DFT results

formula	space group	system	theory	remark	result
Sr5Mg4Zn	P4/mmm	(101) surface, 11.9 Å film	r2SCAN	-	density of states within about 0.2 eV of the Fermi level 0.927 states/eV per atom
CaIn2Ir4Ge4	-	(001) film, about 13 Å thick (on the ordered crystal's own axes), with Si for the outermost Ge	HSE06	-	density of states within about 0.2 eV of the Fermi level 0.270 states/eV per atom
TiTaAl4	#63	(010) face, 6.1 Å film	WC	-	density of states within about 0.2 eV of the Fermi level 0.512 states/eV per atom
FeNiSe4	C2/m	-	LDA	-	density of states within about 0.2 eV of the Fermi level 0.783 states/eV per atom; spin polarisation near the Fermi level -42.08 %; largest spin moment on one atom 1.216 μB
LiNbO3-type LiReO3	-	(11-20) face, 5.1 Å film	r²SCAN+rVV10	-	density of states within about 0.2 eV of the Fermi level 0.343 states/eV per atom
Ru2NiCu5	#156	(11-20) face, 6.4 Å film	r2SCAN	-	density of states within about 0.2 eV of the Fermi level 0.843 states/eV per atom
Y5CuIn4	P4/mmm	(110) surface, 7.4 Å film	r2SCAN	-	density of states within about 0.2 eV of the Fermi level 0.698 states/eV per atom
Sc3Cu	#71	(010) face, 9.5 Å film	PBEsol	-	density of states within about 0.2 eV of the Fermi level 1.718 states/eV per atom
Ti3Rh2Pt2	#12	(001) face, 12.6 Å film	r2SCAN	-	density of states within about 0.2 eV of the Fermi level 0.741 states/eV per atom
NaOsO3	Pnma	(001) surface, 10.6 Å film	PBEsol	-	density of states within about 0.2 eV of the Fermi level 0.415 states/eV per atom
HfZrAg	#107	(100) face, 6.4 Å film	HSE06	-	density of states within about 0.2 eV of the Fermi level 0.797 states/eV per atom
Zr4TiIn3	#139	-	r²SCAN+SOC	-	density of states within about 0.2 eV of the Fermi level 0.933 states/eV per atom
ScPdGa	-	(001)-oriented film, about 8 Å thick	r2SCAN	-	density of states within about 0.2 eV of the Fermi level 0.690 states/eV per atom
CuP4	P21/c	(010) surface, 7.3 Å film	WC	-	density of states within about 0.2 eV of the Fermi level 0.328 states/eV per atom
BaPtGa3	I4mm	(100) surface, 6.7 Å film	r²SCAN+D3(BJ)+SOC	-	density of states within about 0.2 eV of the Fermi level 0.604 states/eV per atom
MnIr5	#65	(010) face, 11.4 Å film	PBEsol+SOC	-	density of states within about 0.2 eV of the Fermi level 1.004 states/eV per atom; largest spin moment on one atom 2.115 μB; largest orbital moment on one atom, in size 0.099 μB
Ba2LaAg6	-	(10-10)-oriented film, about 7 Å thick ({11-20} on the underlying hexagonal axes), with Au for the outermost Ag	HSE06	doubtful	density of states within about 0.2 eV of the Fermi level 0.566 states/eV per atom
SrMgZnGa2	#119	(100) face, 4.4 Å film	r2SCAN	doubtful	density of states within about 0.2 eV of the Fermi level 0.398 states/eV per atom
ZrNbSe4	#10	-	rVV10	-	density of states within about 0.2 eV of the Fermi level 0.482 states/eV per atom; shear modulus (Hill average) 25.85 GPa; Young's modulus (Hill average) 63.75 GPa; Poisson's ratio (Hill average) 0.233
Ta2N	#162	(10-11) face, 6.7 Å film	r²SCAN+SOC	-	density of states within about 0.2 eV of the Fermi level 0.621 states/eV per atom
Np2NSb	#166	-	PBEsol	-	density of states within about 0.2 eV of the Fermi level 2.515 states/eV per atom; mean Fermi velocity 1.158 10⁵ m/s; spin polarisation near the Fermi level 75.00 %; shear modulus (Hill average) 18.62 GPa; Young's modulus (Hill average) 52.37 GPa; elastic constant C11 102.2 GPa
MgAg2Zn	#225	(110) face, 6.8 Å film	BLYP	-	density of states within about 0.2 eV of the Fermi level 0.407 states/eV per atom
Y5CuGa4	#123	(101) face, 6.8 Å film	r²SCAN+SOC	-	density of states within about 0.2 eV of the Fermi level 0.680 states/eV per atom
V3W3Mo2	#71	-	mBEEF	-	density of states within about 0.2 eV of the Fermi level 0.539 states/eV per atom